Relaxed structures from a DFT study of these cases:
- a Si dangling bond (backed by three C) with added Br near the interface of nitrided SiO2 on the polar faces of 4H-SiC
- a Si dangling bond (backed by three C) near the interface of nitrided SiO2 on the polar faces of 4H-SiC

They can include metastable forms and reference structures, such as a clean host or a free molecule. Learned potentials proposed many of the starting structures, and made any amorphous part.

A periodic cell (BrC83H2N13O62Si122), relaxed in HSE06:
283
Lattice="11.0972 0 0 -0.4268 11.089 0 -0.4669 -0.38 26.8402" pbc="T T T"
C 7.99 0.703 0.564
C 2.034 2.061 0.73
C 3.29 7.293 0.704
C 0.208 7.945 0.692
C 10.134 2.939 0.82
C 6.338 6.518 0.764
N 5.008 1.379 0.948
C 1.217 5.06 0.886
N 8.374 8.788 0.909
N 5.406 9.568 0.891
N 10.545 10.971 0.919
N 7.097 3.609 0.992
N 4.195 4.286 0.996
N 9.249 5.824 1.028
N 2.451 10.25 0.963
Si 9.732 1.134 1.328
Si 5.028 7.856 1.303
Si 1.993 8.551 1.347
Si 10.047 9.288 1.311
Si 7.104 10.009 1.275
Si 1.579 0.325 1.377
Si 6.683 1.904 1.37
Si 3.762 2.59 1.383
Si 0.769 3.333 1.443
Si 8.777 4.137 1.449
Si 2.948 5.518 1.443
Si 8.047 7.078 1.42
Si 4.14 10.76 1.384
Si 5.844 4.779 1.454
Si -0.16 6.25 1.483
C 9.683 1.135 3.228
C 4.992 7.776 3.213
C 1.99 8.499 3.241
C 10.125 9.24 3.221
C 7.128 10.032 3.199
C 1.577 0.381 3.263
C 6.709 1.859 3.257
C 3.712 2.594 3.274
C 0.746 3.336 3.307
C 8.83 4.09 3.314
C 5.855 4.831 3.316
C 2.881 5.567 3.308
C -0.121 6.29 3.332
C 7.977 7.059 3.292
C 4.141 10.736 3.266
Si 6.275 0.143 3.89
Si 3.285 0.872 3.903
Si 0.298 1.607 3.895
Si 8.406 2.355 3.9
Si 5.425 3.092 3.909
Si 2.453 3.832 3.923
Si 10.546 4.563 3.932
Si 7.555 5.332 3.932
Si 4.582 6.066 3.916
Si 1.589 6.79 3.918
Si 9.687 7.541 3.914
Si 6.697 8.301 3.871
Si 3.707 9.008 3.874
Si 0.72 9.741 3.882
Si 8.837 10.489 3.855
C 6.272 0.142 5.787
C 3.286 0.877 5.793
C 0.296 1.611 5.784
C 8.408 2.355 5.79
C 5.428 3.098 5.794
C 2.444 3.838 5.803
C 10.545 4.572 5.808
C 7.553 5.329 5.809
C 4.576 6.067 5.799
C 1.583 6.795 5.804
C 9.683 7.541 5.798
C 6.69 8.287 5.776
C 3.706 9.008 5.779
C 0.722 9.74 5.777
C 8.832 10.483 5.758
Si 1.576 0.374 6.399
Si 9.686 1.113 6.394
Si 6.702 1.864 6.417
Si 3.723 2.604 6.413
Si 0.732 3.339 6.41
Si 8.829 4.089 6.408
Si 5.847 4.828 6.423
Si 2.872 5.567 6.416
Si -0.133 6.308 6.411
Si 7.974 7.055 6.419
Si 4.989 7.788 6.419
Si 2.002 8.518 6.423
Si 10.112 9.262 6.412
Si 7.124 10.003 6.407
Si 4.136 10.733 6.413
C 1.577 0.37 8.278
C 9.684 1.109 8.271
C 6.699 1.87 8.304
C 3.727 2.61 8.289
C 0.73 3.342 8.289
C 8.82 4.096 8.279
C 5.841 4.828 8.309
C 2.871 5.567 8.292
C -0.141 6.315 8.286
C 7.974 7.051 8.311
C 4.985 7.783 8.308
C 1.997 8.518 8.318
C 10.111 9.267 8.304
C 7.12 10.001 8.299
C 4.132 10.733 8.308
Si -0.124 -0.1 8.932
Si 7.979 0.637 8.927
Si 4.99 1.373 8.934
Si 2.028 2.084 8.883
Si 10.085 2.844 8.86
Si 7.124 3.6 8.932
Si 4.137 4.334 8.945
Si 1.156 5.103 8.885
Si 9.259 5.813 8.931
Si 6.265 6.553 8.94
Si 3.278 7.285 8.948
Si 0.283 8.028 8.947
Si 8.405 8.778 8.936
Si 5.412 9.502 8.939
Si 2.422 10.242 8.95
C 2.037 2.074 10.742
C 10.076 2.844 10.706
C 1.155 5.116 10.743
C -0.119 -0.091 10.836
C 7.979 0.646 10.82
C 4.984 1.375 10.826
C 7.129 3.608 10.823
C 9.26 5.811 10.834
C 6.265 6.553 10.834
C 3.263 7.277 10.849
C 8.403 8.787 10.829
C 5.403 9.493 10.836
C 4.138 4.337 10.852
C 0.266 8.025 10.853
C 2.413 10.237 10.858
Si 0.723 3.342 11.133
Si 9.7 1.154 11.427
Si 6.691 1.885 11.431
Si 8.857 4.072 11.431
Si 7.977 7.057 11.434
Si 7.11 10.014 11.436
Si 1.581 0.402 11.498
Si 3.695 2.608 11.456
Si 5.856 4.831 11.476
Si 2.833 5.548 11.483
Si -0.13 6.284 11.485
Si 4.966 7.758 11.471
Si 1.97 8.503 11.476
Si 10.106 9.287 11.473
Si 4.13 10.736 11.452
C 0.725 3.336 12.856
C 9.717 1.184 13.321
C 6.675 1.9 13.298
C 8.895 4.06 13.343
C 7.978 7.074 13.312
C 7.099 10.027 13.321
C 4.127 10.725 13.339
C 3.677 2.622 13.362
C 5.897 4.843 13.392
C 2.811 5.51 13.417
C -0.14 6.259 13.435
C 4.942 7.729 13.384
C 1.948 8.493 13.357
C 10.095 9.317 13.385
C 1.58 0.424 13.485
Si 6.243 0.181 13.934
Si 0.349 1.849 13.88
Si 8.398 2.37 13.918
Si 2.2 3.743 13.873
Si -0.381 4.388 13.886
Si 7.658 5.335 13.927
Si 6.662 8.289 13.902
Si 3.66 8.999 13.911
Si 8.795 10.57 13.934
Si 3.324 0.899 13.998
Si 5.41 3.138 13.985
Si 9.668 7.586 13.964
Si 4.536 5.965 14.052
Si 1.557 6.743 14.075
Si 0.701 9.75 14.064
C 0.726 3.303 15.168
O 7.992 5.425 15.533
O 3.431 8.988 15.524
O 3.631 0.983 15.619
O 8.384 2.212 15.559
O 8.557 10.777 15.563
N 6.295 0.457 15.667
N 5.36 3.117 15.744
O 4.512 5.659 15.688
N 9.523 7.744 15.68
N 0.709 9.434 15.809
N 1.637 6.811 15.853
Br 6.427 8.389 16.089
Si 7.915 0.775 16.182
Si 5.046 1.483 16.28
H 0.709 3.273 16.255
Si 2.106 8.458 16.281
Si 9.02 6.279 16.441
Si 5.001 4.498 16.733
O 10.406 5.421 16.681
Si -0.625 8.761 16.7
Si 0.633 6.256 17.173
O 6.125 5.165 17.703
O 0.042 7.676 17.721
O 7.899 0.851 17.765
O 3.924 3.93 17.848
O 8.307 6.641 17.817
O 2.575 8.467 17.805
O 9.767 9.671 17.836
O 4.902 1.519 17.897
O 1.177 5.656 18.603
Si 6.925 6.274 18.559
O 0.316 0.62 18.81
Si 4.004 2.583 18.759
O 6.038 7.605 18.808
O 2.525 1.981 18.977
Si 10.031 10.459 19.217
Si 7.635 0.36 19.272
O 6.068 10.29 19.341
Si 2.481 8.85 19.354
O 2.109 10.419 19.431
Si 1.737 0.731 19.582
O 9.028 -0.237 19.78
Si 5.562 8.799 19.787
O 7.46 5.699 19.961
Si 0.701 6.365 20.024
O 3.966 8.733 19.96
O 7.422 1.703 20.142
O 10.165 6.173 20.139
O 1.441 7.829 20.078
O 4.635 2.776 20.226
O -0.367 9.812 20.569
Si 8.838 5.463 20.775
O 8.972 3.838 20.9
O 1.398 0.878 21.172
O 6.182 8.44 21.221
Si 7.932 2.672 21.347
O 1.218 5.662 21.395
Si 5.143 2.596 21.745
Si 0.213 10.68 21.836
O 6.564 3.36 21.896
O 5.453 1.059 22.179
O 8.586 6.102 22.23
O 7.634 10.379 22.172
O 8.642 1.798 22.513
Si 6.623 9.192 22.557
O 10.535 0.033 22.795
O 4.009 3.107 22.76
O 1.279 9.928 22.799
Si 8.978 0.301 23.019
Si 1.31 5.772 22.998
O 5.363 9.824 23.333
O 1.856 4.361 23.528
Si 7.748 6.58 23.503
O 2.348 6.915 23.46
O 7.364 8.134 23.477
Si 5.3 0.246 23.57
O 6.412 5.687 23.689
O -0.077 6.102 23.751
O 3.739 0.218 23.891
Si 3.201 3.654 24.036
Si 2.047 10.361 24.164
O 8.61 -0.001 24.583
O 4.592 7.309 24.68
O 6.145 0.899 24.808
O 4.207 4.676 24.782
Si 5.301 5.858 24.836
O 8.656 6.505 24.817
Si 2.999 7.522 24.797
O 2.571 9.054 24.928
O 1.524 0.135 25.137
O 2.654 2.538 25.072
Si 10.146 6.038 25.11
O -0.041 2.156 25.231
O 8.293 2.36 25.365
Si 7.609 0.869 25.53
O 10.004 4.462 25.492
Si 1.438 1.654 25.693
Si 9.75 2.906 25.843
O 2.553 6.717 26.14
O -0.286 7.137 26.14
O 6.109 5.875 26.226
H 0.792 4.684 26.637
